{"compound": "HfO4V", "space_group": "Pmc2_1", "method": "DFT (PBEsol)", "net moment [μB per atom]": 0.17}
{"compound": "CGeSi2", "space_group": "P3m1", "method": "DFT (PBEsol)", "density of states within about 0.4 eV of the Fermi level [states/eV per atom]": 0.216}
{"compound": "AsCV2(11-20)", "space_group": "P6_3/mmc", "system": "4.6 Å thick film", "method": "r2SCAN meta-GGA", "density of states within about 0.2 eV of the Fermi level [states/eV per atom]": 0.855}
{"compound": "BaTiO3", "space_group": "Pm", "system": "neutral Ti vacancy, 30-atom cell", "method": "DFT (PBE)", "mean outward shift of the defect site's first shell of neighbours [Å]": 0.234, "largest shift of a host atom [Å]": 0.444}
{"compound": "MgZnTe2", "space_group": "P3m1", "system": "(11-20) surface, 6.7 Å film", "method": "r²SCAN+rVV10", "remark": "doubtful: it includes the strain energy of another functional's geometry", "surface energy [J/m²]": 0.41}
{"compound": "ordered MnSi0.5Ge0.5(100)", "space_group": "P2_1", "system": "4.6 Å thick film", "method": "DFT (PBE)", "work function [eV]": 4.36}
{"compound": "Al4Co2NiPt", "space_group": "P4/mmm", "method": "DFT (PBEsol)", "lowest optical phonon at the zone centre (negative if imaginary) [cm⁻¹]": 71.89}
{"compound": "Ag3Sb", "space_group": "Pmmn", "system": "at a (010) biaxial strain of +1%", "method": "r2SCAN meta-GGA", "density of states within about 0.4 eV of the Fermi level [states/eV per atom]": 0.218}